Si dangling bond bonded to three C atoms near the interface between nitrided SiO2 and the polar faces of 4H-SiC, 0.7 Å into the 4H-SiC from interface 1, the Si face, (0001), of 4H-SiC against nitrided SiO2, total charge 0, reaction: Si-H + H′2 → Si-H′ + HH′ / HISS (remark: one path at one site in one model; the same calculation in HSE06 missed its lab check) / forward activation energy 2.61 eV / reverse energy barrier 2.61 eV / energy difference between final and initial states, E_f − Ei 0.00 eV